When Ba2Sr2As2O (space group I4/mmm, No. 139) is calculated with r²SCAN and r²SCAN+rVV10, the static dielectric constant is 26. When calcium fluoride (space group P4_2/mnm, No. 136) is calculated with DFT-r2SCAN, the static dielectric constant is 6. When CaF2 (Fm-3m) is measured, the static permittivity is 6.8 (at 100 kHz).